Simulation summary

compound & space group & system & functional & remark & result \\
\hline
hexagonal Ru (ruthenium metal) & P6$_3$/mmc & V$_{Ru}$[0] defect & r²SCAN & not checked against measurements & formation energy 2.82 eV \\
CH$_2$CC_ads on cobalt (0001) & - & - & optB88-vdW//rev-vdW-DF2 & the same calculation in rev-vdW-DF2 missed its lab check & formation energy (against CH4(g) and H2(g)) 3.67 eV \\
Al(N(CH3)2)(CH3) adsorbed on Mo(111) & - & - & RPBE//rev-vdW-DF2 & the same calculation in rev-vdW-DF2 missed its lab check & formation energy (against Al(s), CH4(g), NH3(g) and H2(g)) 0.90 eV \\
fluorine-on-oxygen substitutional defect in amorphous indium-gallium-zinc oxide (In:Ga:Zn molar ratio of 10:1:1) & - & n-type limit (E$_F$ at the CBM), chemical potentials set by ½F$_2$ and ½O$_2$, original first shell of the O site: Ga at 1.84 Å, In at 2.04 and 2.14 Å & DD-PBE0 & a learned potential made the glass; not checked against measurements; one site in one model & formation energy (charge +1) -0.68 eV \\
Ta(HN(CH3)2)(N(CH3)2)3(NH) adsorbed on N-terminated ε-TaN(10-11) & - & - & RPBE//rev-vdW-DF2 & the same calculation in rev-vdW-DF2 missed its lab check & formation energy (against Ta(s), CH4(g), NH3(g) and H2(g)) 7.56 eV \\
Al(hfac) adsorbed on Rh(111) & - & hfac: hexafluoroacetylacetonate & rev-vdW-DF2 & this method missed its lab check & formation energy (against Al(s), H2O(g), CH4(g), HF(g) and H2(g)) 5.99 eV \\
nitrogen-on-oxygen substitutional defect in amorphous indium-gallium-zinc oxide (In:Ga:Zn molar ratio of 2:1:2) & - & O site with bonds to Ga (1.82, 1.85 Å) and Zn (1.98 Å) before defect formation, ε$_F$ at the CBM, μ = ½E(N$_2$) and ½E(O$_2$) & HSE06 & a learned potential made the glass; not checked against measurements, and a related check on crystals missed; one site in one model & formation energy (charge +1) 5.28 eV; formation energy (charge -1) 3.98 eV \\
Co(CO)$_2$* on Si-terminated CoSi$_2$(111) precovered with 16.1 Si*/nm² & - & cell cross-section 1.12 nm^2 & RPBE//rev-vdW-DF2 & the same calculation in rev-vdW-DF2 missed its lab check on clean surfaces & formation energy (against Co(s), CH4(g), H2O(g) and H2(g)) 3.09 eV; change in adsorption energy from the clean surface (positive if weaker) 0.34 eV \\
an interstitial N2 molecule in amorphous In-Zn oxide (In:Zn = 1:2) & - & at a site beside a void where it rests at charge 0 as an N2 molecule, with N bonded to Zn at 2.07 Å, and N bonded to In at 2.62 Å, Fermi level at the conduction band minimum, against N2 gas & r²SCAN & a learned potential made the glass; not checked against measurements; without dispersion; one site in one model & formation energy (charge 0) 1.05 eV \\
amorphous indium gallium zinc oxide (In:Ga:Zn = 5:1:3 in atomic ratio) with interstitial chlorine & - & at a site where it rests at charge -1 as a chloride ion, with Cl bonded to Zn at 2.25 Å, In at 2.64 Å, Zn at 2.66 Å, Fermi level at the conduction band minimum, against ½Cl2 & r²SCAN & a learned potential made the glass; not checked against measurements; one site in one model & formation energy (charge -1) 0.10 eV \\
atomic Si adsorbed on Mo/Si-terminated tetragonal MoSi2(110) & - & - & rev-vdW-DF2 & this method missed its lab check & formation energy (against SiH4(g) and H2(g)) -0.54 eV \\
N$_2$ molecule at an interstitial site in amorphous InGaZnO with an In:Ga:Zn ratio of 3:1:2 & - & void-adjacent site where it sits as molecular N$_2$ in charge state 0, one N bonded to In at 2.56 Å and the other to no metal, E$_F$ at the CBM, relative to N$_2$ gas & HISS & a learned potential made the glass; not checked against measurements; without dispersion; one site in one model & formation energy (charge 0) 1.32 eV \\
one F atom replacing one O atom in a-InGaZnO$_4$ cooled at a rate of 270 K ps⁻¹ & - & O site with initial bond lengths O–Ga 1.88 and 1.91 Å, O–Zn 2.09 Å, O–In 2.28 Å, Fermi level at the CBM, chemical potentials from ½F$_2$ and ½O$_2$ & HSE06 & a learned potential made the glass; not checked against measurements; one site in one model; may include the glass's own relaxation; the ion has left its site, so it's more like an interstitial near a neutral vacancy; includes a lasting rearrangement of the glass & formation energy (charge -1) 0.67 eV \\
CHOH adsorbed on Ni-terminated δ-Ni2Si(100) (axes b < a < c) & - & - & r2SCAN+rVV10//rev-vdW-DF2 & the same calculation in rev-vdW-DF2 missed its lab check & formation energy (against CH4(g), H2O(g) and H2(g)) 1.73 eV \\
SiF$_3$ on Si-precovered Ir(211) (16.4 Si/nm²) & - & cell cross-section 1.09 nm^2 & rev-vdW-DF2 & this method missed its lab check on clean surfaces; the surface itself rearranges; the layer rearranges into a lower form than its reference; the layer is metastable & formation energy (against HF(g), SiH4(g) and H2(g)) -4.67 eV; change in adsorption energy from the clean surface (positive if weaker) 0.57 eV \\
an interstitial O2 molecule in amorphous Ga2O3 & - & at a site beside a void where it rests at charge 0 as a triplet O2 molecule, with O bonded to no metal, and O bonded to no metal, Fermi level at the conduction band minimum, against O2 gas & r²SCAN & a learned potential made the glass; not checked against measurements, and a related check on crystals missed; without dispersion; one site in one model & formation energy (charge 0) 1.34 eV; formation energy (charge -1) 0.52 eV; formation energy (charge -2) -0.77 eV \\